DFT results

crystal; symmetry; functional; remark; result
CoYSi2; Cmcm; r²SCAN + spin-orbit coupling; not checked against measurements; "ρ₀λ product along a (constant mean free path approximation) 11.2 ×10⁻¹⁶ Ω m²; (ρ₀λ)_b, constant mean free path 33.3 ×10⁻¹⁶ Ω m²; ρ₀λ product along c (constant mean free path approximation) 8.68 ×10⁻¹⁶ Ω m²; direction-averaged ρ₀λ product (constant mean free path approximation) 12.8 ×10⁻¹⁶ Ω m²"
ZrPtGa; P-62m; TASK; "not checked against measurements; the lattice has imaginary phonons at 295 K in one or more functionals"; "ρ₀λ product along a (constant mean free path approximation) 477 ×10⁻¹⁶ Ω m²; ρ₀λ product along c (constant mean free path approximation) 9.65 ×10⁻¹⁶ Ω m²; direction-averaged ρ₀λ product (constant mean free path approximation) 27.8 ×10⁻¹⁶ Ω m²"